Computed values

Formula; Space group; System; Functional; Remark; Result
Hf2CP; P6_3/mmc, #194; -; DFT-PBEsol; without LO-TO splitting; ω_max(Γ) 531 cm-1
Al2CS; I-42d, #122; -; PET-OMAD-S (machine-learned potential); -; atomic volume 15.2 Å³ per atom
Ba3LaO4; I4/mmm; -; HSE12s+SOC; -; electronic density of states near the Fermi level (within about 0.2 eV) 0.199 states/eV per atom
MoCl3; R-3c; -; DFT-HSE06; -; net magnetization 0.00 μB per atom
Ni3GaSi2; P6/mmm, #191; -; rSCAN; -; theoretical bandgap 0.00 eV
Rh7Ga; Fm-3m; -; PET-OMat-S (machine-learned potential); -; compression modulus 228 GPa
TiGeO4; I-4m2, #119; +1% equibiaxial strain in (001); rigid-ion Morse (force field); -; atomic volume 10.9 Å³ per atom
Ga4SbPBi2; I-4; -; MACE-MPA-0 (machine-learned potential); -; wavenumber of the lowest-lying optical phonon at the Brillouin zone centre (negative if imaginary) 51.61 cm-1